Computed values

With DFT (PBEsol), we obtain for hexagonal LiO (P63/mmc) (-3% biaxial strain in the (10-10) plane) a strain energy of 9.757 meV per atom and an average in-plane stress (tensile positive) of -6.202 GPa.

With DFT-LDA, we obtain for CaPbTe$_2$ (P4/mmm) a mean atomic volume of 31 A^3/atom.